Calculated properties

With r²SCAN+rVV10, we obtain for Sc3InN2 in P63/mmc a ΔHf of -1.69 eV atom⁻¹.
Calculations on PtBi2Se2 in P1 with DFT-r2SCAN yield a ΔHf of -0.26 eV atom⁻¹.